{"compound": "W₂InCuS₈", "space_group": "No. 15", "method": "r2SCAN meta-GGA", "remark": "doubtful: it includes the strain energy of another functional's geometry", "ΔHf [eV/atom]": -0.46}
{"compound": "PtAu2AgIn2", "space_group": "R3m", "method": "DFT (PBEsol)", "ΔHf [eV/atom]": -0.06}
{"compound": "IrHf₂Si₂", "space_group": "No. 127", "method": "rSCAN", "remark": "doubtful: it includes the strain energy of another functional's geometry", "ΔHf [eV/atom]": -1.06}
{"compound": "AlTlPAs", "space_group": "No. 109", "method": "DFT (PBEsol)", "ΔHf [eV/atom]": 0.01}